First-principles data

Cu1 Sb3 Sn2 (space group Cc), 121Sb Mössbauer parameters by r²SCAN+rVV10 → mean isomer shift against InSb -0.53 mm/s
P1 S4 Sb1 (space group P-1), 121Sb Mössbauer parameters by r²SCAN+rVV10 → mean isomer shift against InSb -6.42 mm/s
Ag1 Sb1 Sr1 (space group P-62m), 121Sb Mössbauer parameters by r²SCAN+rVV10 → mean isomer shift against InSb 1.10 mm/s
Al2 Ba2 Sb3 (space group C2/m), 121Sb Mössbauer parameters by r²SCAN+rVV10 → mean isomer shift against InSb 0.61 mm/s
Hf1 Pd4 Sb4 Zr2 (space group I-42m), 121Sb Mössbauer parameters by DFT (r2SCAN) → mean isomer shift against InSb 1.73 mm/s
Hf1 Sb2 Ti3 (space group Pmc2$_{1}$), 121Sb Mössbauer parameters by DFT (r2SCAN) → mean isomer shift against InSb 2.44 mm/s
Sb2 Sr1 Zn2 (space group Amm2), 121Sb Mössbauer parameters by r²SCAN+rVV10 → mean isomer shift against InSb 0.83 mm/s
MnFeSb6 (space group C2/m), 121Sb Mössbauer spectrum by r²SCAN+rVV10 → mean isomer shift against InSb -0.71 mm/s
Ca1 Pd6 Sb4 (space group P-6m2), 121Sb Mössbauer parameters by DFT (r2SCAN) → mean isomer shift against InSb 0.94 mm/s
Mn1 Na6 Ni3 O12 Sb2 (space group P2), 121Sb Mössbauer parameters by DFT (r2SCAN) → mean isomer shift against InSb 7.19 mm/s
Br3 La9 Sb16 (space group P6$_{3}$/m), 121Sb Mössbauer parameters by r²SCAN+rVV10 → mean isomer shift against InSb -0.65 mm/s
Rb1 Sb1 Se2 (space group P-1), 121Sb Mössbauer parameters by r²SCAN+rVV10 → mean isomer shift against InSb -3.97 mm/s
Y7C2Sb3 (space group Cmmm), 121Sb Mössbauer spectrum by DFT (r2SCAN) → mean isomer shift against InSb 1.44 mm/s
La2 Pt3 Rh1 Sb4 (space group P-4m2), 121Sb Mössbauer parameters by DFT (r2SCAN) → mean isomer shift against InSb 0.97 mm/s
Sr9Sb3N2 (space group P-3m1), 121Sb Mössbauer spectrum by r²SCAN+rVV10 → mean isomer shift against InSb 1.42 mm/s
Pt2 Sb2 Sc1 Y1 (space group Pm), 121Sb Mössbauer parameters by DFT (r2SCAN) → mean isomer shift against InSb 1.72 mm/s
Ba2PdAgSb2 (space group P-6m2), 121Sb Mössbauer spectrum by r²SCAN+rVV10 → mean isomer shift against InSb 1.33 mm/s
C1 Hf1 Sb1 Ti1 (space group P-6m2), 121Sb Mössbauer parameters by DFT (r2SCAN) → mean isomer shift against InSb 0.23 mm/s
Ag1 Pt1 Sb6 (space group C2/m), 121Sb Mössbauer parameters by r²SCAN+rVV10 → mean isomer shift against InSb -1.75 mm/s
H2 K1 O4 Sb2 Te2 (space group R-3), 121Sb Mössbauer parameters by DFT (r2SCAN) → mean isomer shift against InSb -3.74 mm/s
O8 S1 Sb2 Te1 (space group P-1), 121Sb Mössbauer parameters by DFT (r2SCAN) → mean isomer shift against InSb -5.17 mm/s
Au1 Ba1 Pt1 Sb2 (space group P2$_{1}$/m), 121Sb Mössbauer parameters by r²SCAN+rVV10 → mean isomer shift against InSb -0.54 mm/s
Ag1 Sb2 Sn1 Te4 (space group P2/m), 121Sb Mössbauer parameters by r²SCAN+rVV10 → mean isomer shift against InSb -5.53 mm/s
Ge1 Sb2 Sr2 (space group P2$_{1}$/c), 121Sb Mössbauer parameters by r²SCAN+rVV10 → mean isomer shift against InSb 0.51 mm/s
As1 Au2 Mg2 Sb1 (space group Pm), 121Sb Mössbauer parameters by DFT (r2SCAN) → mean isomer shift against InSb 0.55 mm/s
Cs2 Ga1 Sb2 (space group Pnma), 121Sb Mössbauer parameters by r²SCAN+rVV10 → mean isomer shift against InSb -0.01 mm/s
Y6Sb5Se (space group C2/m), 121Sb Mössbauer spectrum by r²SCAN+rVV10 → mean isomer shift against InSb 1.58 mm/s
Pd3 Sb4 Sr2 Y1 (space group P-4m2), 121Sb Mössbauer parameters by r²SCAN+rVV10 → mean isomer shift against InSb 0.44 mm/s
Ba1 S4 Sb2 (space group P2$_{1}$/c), 121Sb Mössbauer parameters by r²SCAN+rVV10 → mean isomer shift against InSb -5.21 mm/s
Na2SrHgSb2 (space group Pmc21), 121Sb Mössbauer spectrum by r²SCAN+rVV10 → mean isomer shift against InSb 0.63 mm/s
I3 Mn3 O9 Sb5 (space group P-1), 121Sb Mössbauer parameters by r²SCAN+rVV10 → mean isomer shift against InSb -3.92 mm/s
Ge1 Sb2 Se4 (space group R3m), 121Sb Mössbauer parameters by r²SCAN+rVV10 → mean isomer shift against InSb -7.07 mm/s